Computed values

DFT-r2SCAN gives the (110) face of spinel Li2MoO4 a surface energy γ of 0.5 J m⁻².

r²SCAN+rVV10 gives the (0001) surface of Zn3WCl12 (space group P-31m) an IE (semilocal DFT) of 7.93 eV and an electron affinity (semilocal DFT) of 6.01 eV.

r²SCAN+U ΔSCF, scaled to measurement gives SrS2 (space group No. 140) a predicted lowest 4f → 5d excitation energy of Eu²⁺ of 2.32 eV.

DFT-r2SCAN predicts that Sc6WO12 (space group No. 148) has a STH binding energy of 0.60 eV and a separation between the STH level and the top of the valence band of 1.91 eV.

VASP (PBE, k-mesh) predicts that OV (q = 0) in 3C-SiC with one back C and strain components (−1%, −1%, +1%) has a zero-phonon line (ZPL) of 1.086 eV, a total Huang–Rhys factor S of 1.93 and a radiative lifetime (τ_r) of 68.9 ns.

DFT-PBE predicts that the (10-11) face of ThIr3 (space group No. 166) has a surface energy γ of 2.0 J m⁻².

Our DFT code (PBEsol) gives AlN: AlN with 1 Sc and 2 H added, and 1 Al removed, in charge state +2, structure aa36da an energy referenced to the starting point of -0.08 eV.

DFT-PBE predicts that the (021) face of YPb2 (space group No. 63) has a surface energy γ of 0.7 J m⁻².

the learned potential PET-MAD (on structures that it relaxed and DFT didn't) predicts that MgSc2O4 (space group Fd-3m) (ion: Mg, by: vacancy) has an E_m for Mg vacancy migration (ML potential) of 0.54 eV and a MLIP migration energy for three-dimensional vacancy-mediated Mg diffusion of 0.54 eV.

DFT-r2SCAN gives hexagonal perovskite Ba5Ta4O15 a ΔH_f of -3.3 eV atom⁻¹.

VASP (PBEsol) predicts that 10^20.3 cm⁻³ Be-doped GaSb from growth at 700 °C and anion share 1 has a log₁₀ of the free-hole density n_h in cm⁻³ of 20.30 and a supersaturation in energy terms of -0.184 eV.

DFT-r2SCAN gives Cs2Cu7Se6 (space group R32) a ΔH_f of -0.5 eV atom⁻¹.

r²SCAN+rVV10 gives the (0001) face of CdBr2 (space group No. 164) an IE (semilocal DFT) of 7.55 eV and an electron affinity (semilocal DFT) of 4.10 eV.

DFT-r2SCAN predicts that CaNd2Pd2 (space group C2/m) (remark: 4f moments left out) has a net magnetization of 0.1 μB/atom.

DFT-r2SCAN gives orthorhombic perovskite KHgF3 a density of 5.73 g/cm^3, a decomposition energy (negative if stable) of -2 meV atom⁻¹ and an E_coh of 2.96 eV atom⁻¹.

HSE06+D3 predicts that YBi2O4F (space group No. 166) has a computed energy gap of 4.3 eV.

DFT-r2SCAN gives NpP (space group No. 225) a largest atomic magnetic moment of 3.52 μ_B, a volume magnetization μ_0M of 0.95 T, an abs((N_↑ − N_↓)/(N_↑ + N_↓)) at E_F of 48 % and an energetic preference for ferromagnetism over the lowest-lying alternative ordering of 34 meV per magnetic atom. Experiment gives it an ordered moment of 2.3 μB (NaCl type, for Np, larger of two moments in 3+3- structure).

r²SCAN+rVV10 gives GaAlI4 (space group No. 82) a net magnetization of 0.0 μB/atom.

DFT-r2SCAN gives LuScO2Cl2 (space group No. 10) a V/N of 18 Å^3/atom.

DFT-HSE06 predicts that a four-coordinate vacancy with one Sn neighbor in the polar phase of HfO2 at a relative chemical potential Δμ(O) of −1 eV has a trap depth of the first electron of 2.87 eV, an optical trap depth of the first electron of 4.48 eV and a U parameter of the defect centre of -0.510 eV.

Our DFT code (PBE) gives h-BN with C substitutions at B sites (0,0), (1,1), (2,0) and N sites (0,-1), (0,0), (1,1) under an applied strain of (+1%, 0%) a zero-phonon line (ZPL) of 1.755 eV, a total Huang–Rhys factor S of 2.44, a linear Stark shift dipole moment of 15.2 D and a triplet-state energy of 1.36 eV.

DFT-r2SCAN predicts that BaTi2Rh2 (space group No. 139) has a ΔH_f of -0.5 eV atom⁻¹.

r²SCAN+rVV10 predicts that Zr2Ru3Sb2 (space group No. 160) (nonmagnetic calculation) has a V/N of 18 Å^3/atom.

DFT-r2SCAN predicts that the (2-1-10) face of WMo7N12 (space group No. 1) has a surface energy γ of 2.7 J m⁻².

r²SCAN+rVV10 predicts that InGa(BO3)2 (space group No. 149) has a net magnetization of 0.0 μB/atom.

DFT-r2SCAN gives the (110) face of Sr3Sn2O7 (space group No. 139) a surface energy γ of 1.2 J m⁻².

DFT-r2SCAN gives EuCuP (space group No. 194) a ΔH_f of -1.0 eV atom⁻¹.

DFT-PBEsol gives the NbN/(AlN)_13/GaN stack with ε = +0% and In at channel plane 2 (remark: planes in order from the GaN) a sheet density of 37.5 10¹²/cm², a mean value of the barrier height of 1.57 eV, a minimum nitride-plane buckling Δz_min of 0.55 angstrom, a 2DEG depth of 3.49 angstrom and an energy difference between subbands of 0.877 eV.

r²SCAN+rVV10 gives LuBiO4 (space group P4/nbm) a density of 9.93 g/cm^3, a decomposition energy (negative if stable) of -34 meV atom⁻¹ and an E_coh of 5.35 eV atom⁻¹.

DFT-r2SCAN gives the (001) face of SrPdP (space group No. 14) a surface energy γ of 0.8 J m⁻².

DFT-r2SCAN gives gamma-BiB3O6 a net magnetization of 0.0 μB/atom.

Our DFT code (PBEsol) predicts that Si: the Si(001) surface with 1 B, 2 Cl and 1 H added, structure 5a9f61 has an energy referenced to the starting point of -1.09 eV.